Computed values

| Crystal | Symmetry | System | Method | Remark | Result |
|---|---|---|---|---|---|
| Mo2AlC MAX phase | - | - | DFT-r2SCAN | - | density of states within about 0.2 eV of the Fermi level 0.461 states/eV per atom |
| orthorhombic SrCu2O3 | No. 65 | (010)-plane biaxial strain: -3.6%, cell clamped out of plane | DFT-r2SCAN | - | density of states within about 0.2 eV of the Fermi level 0.303 states/eV per atom; mean in-plane stress, positive in tension -10.38 GPa |
| trigonal ordered Ta0.25Nb0.75P | No. 156 | - | DFT-PBEsol | doubtful | density of states within about 0.2 eV of the Fermi level 0.414 states/eV per atom |
| cubic Li2CuAs | No. 225 | cell parameters taken from Li2CuSb | DFT-r2SCAN | - | density of states within about 0.2 eV of the Fermi level 0.296 states/eV per atom; mean Fermi velocity 5.054 10⁵ m/s |